| Crystal | Case | Method | Result |
|---|---|---|---|
| gaseous Li(OH)⁺ | doublet, cation of: hydroxolithium | ωB97X-D3(BJ) | Hirshfeld charge on the Li atom 0.81 e; Hirshfeld charge on the hydroxo ligand 0.18 e; Hirshfeld spin population on the Li atom 0.02; Hirshfeld spin population on the hydroxo ligand 0.98 |
| gaseous LiBr⁺ | doublet, cation of: lithium bromide | ωB97X-D3(BJ) | Hirshfeld charge on the Li atom 0.75 e; Hirshfeld charge on the Br atom 0.25 e; Hirshfeld spin population on the Li atom 0.02; Hirshfeld spin population on the Br atom 0.98 |
| gaseous Li(MeCp) | name: (methylcyclopentadienyl)lithium | ωB97X-D3(BJ) | Hirshfeld charge on the Li atom 0.44 e; Hirshfeld charge on the methylcyclopentadienyl ligand -0.44 e |
| gaseous Li(Me-amd)⁺ | doublet, cation of: (N,N'-dimethylacetamidinato)lithium | ωB97X-D3(BJ) | Hirshfeld charge on the Li atom 0.61 e; Hirshfeld charge on the N,N'-dimethylacetamidinato ligand 0.38 e; Hirshfeld spin population on the Li atom 0.01; Hirshfeld spin population on the N,N'-dimethylacetamidinato ligand 0.99 |